DFT results

gaseous CrO2HEt⁻ (doublet, rearranged, anion of: ethylhydridodioxochromium) was studied in ωB97X-D3(BJ), where its shortest Cr–O interatomic distance equals 1.592 Å, its shortest Cr–H interatomic distance equals 1.607 Å and its shortest Cr–C interatomic distance equals 2.021 Å. Within ωB97X-D3(BJ), gaseous CrO2Br2⁺ (doublet, rearranged, cation of: dibromodioxochromium) is found to have a shortest Cr–O interatomic distance of 1.501 Å and a shortest Cr–Br interatomic distance of 2.188 Å. gaseous CrO(OH) (name: hydroxooxochromium) was studied in ωB97X-D3(BJ), where its minimum Cr–O distance between central atom and ligand equals 1.578 Å, its maximum Cr–O distance (central atom to ligand) equals 1.773 Å and its ∠O–Cr–O equals 142 deg. Within ωB97X-D3(BJ), gaseous CrO2H2⁺ (doublet, rearranged, cation of: dihydridodioxochromium) is found to have a shortest Cr–O interatomic distance of 1.498 Å and a shortest Cr–H interatomic distance of 1.531 Å.